Computed values

Compound, Symmetry, System, Method, Remark, Result
Fe₃Ge, Pm3̄m, "Ag substitutional on Ge (Ag_Ge), 25% Ag-doped", hybrid DFT (HSE06), -, density of electronic states g(E) within roughly 0.4 eV on either side of the Fermi level 0.546 states/eV per atom; spin polarization P close to the Fermi level -51.44 %; M_tot per cell 34.49 Bohr magnetons; max. atomic spin moment ms 3.050 Bohr magnetons
Pd₉TaMg₂, P4/mmm, "neutral Pd vacancy (V_Pd) (site 4 of 4), 24 atoms per supercell", r²SCAN-L, -, density of electronic states g(E) within roughly 0.4 eV on either side of the Fermi level 0.641 states/eV per atom
ZnCo₆Ti₅, Immm, -, DFT (PBEsol), -, density of electronic states g(E) within roughly 0.4 eV on either side of the Fermi level 0.888 states/eV per atom; spin polarization P close to the Fermi level 16.26 %; polycrystalline shear modulus in the Voigt-Reuss-Hill approximation 69.84 GPa; VRH Young's modulus 185.7 GPa; max. atomic spin moment ms 0.656 Bohr magnetons; Poisson's ratio (Voigt–Reuss–Hill average) 0.329
Ag₃Au, I4/mmm, "neutral interstitial N atom (Nᵢ), 32 atoms per supercell", TPSS, doubtful, density of electronic states g(E) within roughly 0.4 eV on either side of the Fermi level 0.312 states/eV per atom
Rh₅ZrSi, P4/mmm, "neutral Rh antisite on the Si site (Rh_Si), 28 atoms per supercell", DFT (PBEsol), -, density of electronic states g(E) within roughly 0.4 eV on either side of the Fermi level 0.991 states/eV per atom
Zr3AlC2 MAX phase, P63/mmc, "Hf substituting for Zr (3-fold site), 1 in 24", r²SCAN-L, -, density of electronic states g(E) within roughly 0.4 eV on either side of the Fermi level 0.287 states/eV per atom
BiPd₂O₄, P1̄, -, DFT-LDA, -, density of electronic states g(E) within roughly 0.4 eV on either side of the Fermi level 0.241 states/eV per atom
MgLaPd2Ga, I-4m2, "Zr substituting for La, 1 in 5", SOGGA, -, density of electronic states g(E) within roughly 0.4 eV on either side of the Fermi level 0.580 states/eV per atom